Simulation summary

wurtzite GaN, Si–Li complex (Si_Ga–Li_Ga), charge +1, spin 1, about C1 symmetry, nucleus: N with 3 Ga at 1.94 to 1.95 Å and 1 Li at 2.31 Å, with the most spin, mean of 2 alike
functional: r2SCAN on HSE06 geometries
remark: in a test radical the isotropic part was over 25% off the all-electron value
¹⁴N isotropic hyperfine coupling constant: 22.1 MHz
¹⁴N dipolar HFCC A_dip (A∥ = A_iso + 2A_dip): 15.4 MHz

h-BN [P63/mmc], Be on B's site next to Si on B's site, at the measured lattice, charge +1, spin 1/2, about C1 symmetry, nucleus: N with 3 B at 1.43 to 1.46 Å, 2.44 Å from the atom with the most spin
functional: HSE06 hybrid DFT
¹⁴N isotropic hyperfine coupling constant: 1.88 MHz
¹⁴N dipolar HFCC A_dip (A∥ = A_iso + 2A_dip): 2.59 MHz
¹⁴N NQCC: -0.51 MHz
η_EFG: 0.58
atomic spin population (Voronoi partitioning): 0.050 electrons
site-projected net spin of s character (PAW sphere): 0.001 electrons